Calculated properties

formula, space group, case, method, result, measured
Y4SiBi3, I4/mmm, -, r²SCAN, density 6.98 g/cm^3; energy relative to the most stable decomposition products 126 meV per atom; density of states at the Fermi level 0.32 per eV per atom, -
MgK₂Se₂, No. 72, -, r2SCAN+rVV10, density 2.85 g/cm^3; energy relative to the most stable decomposition products -29 meV per atom; E_coh 3.27 eV per atom, -
YGeSb, No. 63, -, r2SCAN+rVV10, density 6.57 g/cm^3; E_coh 4.55 eV per atom; density of states at the Fermi level 0.257 per eV per atom, -
andalusite (Al₂SiO₅), -, ISPIN = 1, r2SCAN+rVV10, density 3.17 g/cm^3; E_coh 6.57 eV per atom, "Al2SiO5 (andalusite, Pnnm): density = 3.145 g/cm³ (single crystal, 298 K)"
BeN₃Cl, No. 51, -, r2SCAN+rVV10, density 2.04 g/cm^3; energy relative to the most stable decomposition products 301 meV per atom; E_coh 4.36 eV per atom, -
ordered K₂Se₀.₅S₀.₅, No. 123, -, r²SCAN, density 2.07 g/cm^3; energy relative to the most stable decomposition products 3 meV per atom; E_coh 2.76 eV per atom, -
molybdenum oxytetrafluoride (MoOF₄), No. 4, -, r2SCAN+D4, density 3.73 g/cm^3; energy relative to the most stable decomposition products -39 meV per atom, -
CdBiAsBr₂, No. 156, -, r2SCAN+D4, density 5.98 g/cm^3; energy relative to the most stable decomposition products 50 meV per atom, -